Computed values

r²SCAN run on Ni3VS4 (nickel vanadium sulfide) (C2/m) finished: largest site-resolved magnetic moment = 2.05 μB, saturation magnetization = 0.10 T, abs((N_↑ − N_↓)/(N_↑ + N_↓)) at EF = 68 %
r²SCAN's harmonic phonons run on Na2CuP (sodium copper phosphide) (Cmcm) finished: band gap shift due to zero-point motion in a fixed cell, with phonons from r2SCAN = -50 meV, vibrational correction to Eg at 300 K and fixed lattice constants from r2SCAN lattice dynamics = -72 meV